* amorphous SiO₂ with 4.1 OH groups/nm², N atom (bonded to 2 C and Hf, and to Si of the surface) of intact adsorbed Hf(NEtMe)4, adsorbed at a surface density of 0.69 × 10¹⁴ per cm²: HSE06 ΔSCF on r2SCAN+rVV10 geometries (remark: its lab check passed, but had no case like this; one small patch, and a learned potential made the glass; the surface is metastable, as it has a lower form; at best metastable, as a reacted form is lower) N 1s XPS binding energy referred to the vacuum level of the surface before adsorption and calibrated to a single measured peak 404.56 eV
* (0001) surface of β-Si₃N₄ with NH₂ and NH coverages of 6.0 and 6.0 nm⁻², surface N atom (bonded to 2 H and Si, and to Al of the adsorbate; level with the adsorbate-free surface's top heavy atom; one of 2 alike) beside the adsorbed product of the step N-AlMe(OiPr)* + NH3 → N-Al(NH2)(OiPr)* + CH4 (earlier: AlMe2(OiPr) monomer binds at N-H and loses Me as CH4), adsorbed at a surface density of 0.67 × 10¹⁴ per cm²: r2SCAN ΔSCF on r2SCAN+rVV10 geometries (remark: its lab check passed, but had no case like this; the product may have lower forms) N 1s XPS binding energy referred to the vacuum level of the surface before adsorption and calibrated to a single measured peak 402.68 eV, N 1s relative binding energy (substrate line set to zero) 2.26 eV, initial-state contribution to the N 1s core-level shift relative to the substrate peak 1.43 eV, final-state contribution to the N 1s core-level shift relative to the substrate peak 0.83 eV